Calculated properties

compound, case, theory, remark, result
uncovered (110) face of tungsten, "C atom (in C4H10AlO; bonded to 3 H and C; one of 2 alike) of the adsorbed product of the step AlMe2(OiPr) → AlMe(OiPr)* + Me*, surface concentration Γ = 0.88 nm⁻²", RPBE ΔSCF on r2SCAN+rVV10 geometries, "its lab check passed, but had no case like this; the product may have lower forms", "C 1s binding energy (referenced to the Fermi level, calibrated to one measured line) 285.00 eV"
O loss from adsorbed HCOOH to give CHOH* and O* on Mo(321) after preadsorption of 2.4 C5H5 per nm², slab area 1.67 × 10⁻¹⁴ cm² per cell, rev-vdW-DF2, the layer has a lower arrangement that the search missed, "stretched O-C bond length in the TS geometry (bond breaking) 1.77 angstrom; rigid-slab imaginary frequency at the first-order saddle point, given as a positive number 282 cm⁻¹; net adsorbate charge at the transition state from Bader analysis -1.16 e; zero-point vibrational energy correction to the forward reaction barrier -0.02 eV"
cubic Y2O3, "Ti-on-Y substitution, on Y bonded to 6 O at 2.28 Å on average, magnetization 0 μB per cell at charge +1 and 1 μB per cell at charge 0", hybrid DFT (HSE06), the host also self-traps holes; such energies were too low in their lab check, classical (Franck-Condon) emission energy for radiative hole capture at charge 0 2.39 eV; vertical photoionisation energy for hole release from charge state +1 4.91 eV
"(Zn, Si)-codoped w-GaN with Zn on 16.7% and Si on 16.7% of cation sites", "-2% biaxially strained (0001) film, disorder represented by a single Ga32Zn8Si8N48 SQS, concerted polarization flip through the flat-layered hexagonal structure", DFT (r2SCAN), the same calculation in r2SCAN+rVV10 missed its lab check; real films switch at far lower fields, "E_c,int from the path's maximum slope, forward direction 54.1 MV/cm; intrinsic coercive field from the maximum slope of the switching path, backward 53.4 MV/cm"
"SiH2I2(ads) → SiHI2(ads) + H(ads) on MoSi2(112) (tetragonal, Si termination, I precoverage 5.6 nm⁻²)", slab area 1.24 × 10⁻¹⁴ cm² per cell, RPBE//rev-vdW-DF2, "the barrier may be far too high, as the path may not begin at the reactant's lowest pose; the surface itself rearranges; the layer rearranges into a higher form than its reference, and a lower one may exist; the search may have missed a lower arrangement of the layer; the clean surface was searched harder than the layer", ΔE_TS relative to the clean surface (gas-phase reference for both) 2.30 eV
MoF on Si-terminated Mo3Si(110) with 14.8 preadsorbed Si atoms per nm², slab area 1.35 × 10⁻¹⁴ cm² per cell, rev-vdW-DF2, this method missed its lab check on clean surfaces; the surface itself rearranges; the layer has a lower arrangement that the search missed, "formation energy (reference species: Mo(s), HF(g), H2(g)) -0.86 eV; coverage-induced change in adsorption energy from the clean surface (positive if weaker) -0.39 eV"
aqueous cleavage of the Si-B bond of SiF3-BH3⁻ (a cluster model of boron-doped silicon) by water, associative reaction in pure water with 3 more waters included explicitly, DLPNO-CCSD(T)/CBS//B3LYP-D4 plus ωB97M-V/SMD solvation, this method missed its lab check; the change with temperature is unreliable, log10 of the per-bond transition state theory rate in s⁻¹ at 80 °C in pure H2O -10.3; log10 of the per-bond transition state theory rate in s⁻¹ at 160 °C in pure H2O -7.6
SiO2 on 4H-SiC(0001) and (000-1), C atom (bonded to 1 C at 1.47 Å and 3 Si at 1.70 to 1.97 Å; bonded to the added C; 5.5 Å into the 4H-SiC from the interface at the Si face (0001) of 4H-SiC) at interstitial C (charge -2; 6.6 Å into the 4H-SiC from the interface at the Si face (0001) of 4H-SiC) in a stack, HSE06 ΔSCF, atoms' shifts narrowly missed their lab check; one small model of the interface, "E_B(C 1s, with defect) − E_B(C 1s, same atom without defect) -2.67 eV"
alpha-BeO, Au-on-Be substitution, DD-RSH-CAM, -, "d_min(Au–O), q = +3 1.90 angstrom; distance of the Au atom from the lattice site, charge +3 0.49 angstrom; d_min(Au–O), q = +2 1.93 angstrom; distance of the Au atom from the lattice site, charge +2 0.30 angstrom; d_min(Au–O), q = +1 1.95 angstrom; distance of the Au atom from the lattice site, charge +1 0.20 angstrom"
surface reaction CH3OH* → CH3* + OH* on Ru(10-15) precovered with 1.8 (EtCp)/nm², slab area 1.69 × 10⁻¹⁴ cm² per cell, r2SCAN+rVV10//rev-vdW-DF2, "the same calculation in rev-vdW-DF2 missed its lab check on clean surfaces' barriers; only an estimate, as no saddle converged", activation barrier relative to the adsorbed reactant 0.51 eV; reverse activation energy relative to the separately adsorbed products 2.03 eV
isolated slab with 6 metal-atom layers built from bulk P42/nmc Hf0.5Zr0.5O2 in the (001) orientation, "planes indexed in a 3.6 × 3.6 × 5.2 Å lattice, alternating hafnium and zirconium planes, 2 F replacing oxygen at each of 2 site(s) per 26 Å² per face", r2SCAN+rVV10, not checked against measurements; the bare film is only metastable; it may have no barrier to the lower form; only metastable, "reaction energy relative to the bare film per O replaced by 2 F, consuming HF and releasing H2O (negative if favorable) -2.067 eV; ΔIP vs. bare film (bulk VBM reference, mean of both surfaces) 0.50 eV"
the reaction SiF2N(CH3)2* → SiFN(CH3)2* + F* on Ni/Si-terminated NiSi(010) (axes b < a < c), -, harmonic transition-state theory on r2SCAN+rVV10//rev-vdW-DF2, the same calculation in rev-vdW-DF2 missed its lab check on barriers, "lg(k_fwd/s⁻¹) at 200 °C 7.4; lg(k_fwd/s⁻¹) at 300 °C 8.4; lg(k_fwd/s⁻¹) at 400 °C 9.0; log10 of the reverse rate constant in s⁻¹ at 300 °C, per site at unit coverages 3.3"
amorphous InGaZnO4 (cooled at 270 K/ps), "In atom (neighbours O at 2.03, 2.06, 2.11 and 2.13 Å; nearest metal Zn at 3.09 Å; 7.7 Å from the defect) at an O vacancy holding one H (charge 0; as H on metal; the missing O was bonded to 1 In and 2 Ga; nearest metals Ga at 1.7 Å, Ga at 1.7 Å, Zn at 2.9 Å, In at 3.4 Å and Zn at 3.5 Å)", DFT (r2SCAN), not checked against measurements; a learned potential made the glass; this method's Ga and In couplings were 30 to 70% too small in two measured radicals; the isotropic part lacks core polarization; this form is never the stable one in HSE06, isotropic ¹¹⁵In HFCC 98.0 MHz; ¹¹⁵In hyperfine coupling tensor principal component (smallest in magnitude) 95.0 MHz; second-strongest principal hyperfine coupling to the indium-115 nucleus 95.0 MHz; principal ¹¹⁵In hyperfine coupling constant of greatest magnitude 104 MHz
"Zn0.67Mg0.33O, layered hexagonal, buckling suppressed by constraint, Ti dopant on 4.17% and compensating V_cation on 4.17% of cation sites", "no applied stress, one SQS realization with cell contents Zn28Mg16Ti2O48", DFT (LDA), not checked against measurements, unit-cell parameter a 3.401 angstrom; unit-cell parameter c 4.309 angstrom
diamond (C), "Mn at a substitutional site, charge 0, spin 1/2, about D2d symmetry, nucleus: C with 3 C at 1.51 Å and 1 Mn at 1.76 Å, 1.76 Å from the atom with the most spin, mean of 4 alike", hybrid DFT (HSE06), -, smallest-magnitude principal component of the carbon-13 HFC tensor -22.8 MHz; ¹³C hyperfine tensor eigenvalue with the second-largest absolute value -23.5 MHz; principal ¹³C hyperfine coupling constant of largest magnitude -28.4 MHz; core-polarization contribution to the ¹³C isotropic hyperfine coupling constant 6.85 MHz
"a-Si2N2O slab carrying 1.7 NH2, 3.4 OH and 3.4 NH per nm² of surface", "etch step (*O)Si(OH)3 + H2O(g) → *OH + Si(OH)4(g) (H2O breaking the last Si-O back bond; once the site has reacted with 2 H2O), reaction site: Si, initial bonds to O: 1.62, 1.63, 1.63 and 1.68 Å, bond broken: 1.68 Å, cell area: 1.18 nm²", r2SCAN+rVV10, "its edge-sharing tetrahedra may be unusually reactive; one patch of a glass that a learned potential made; one site of one small amorphous model; the product has a lower form; the surface is metastable, as it has a lower form", "r(O–H) (newly formed bond, product) 0.97 angstrom"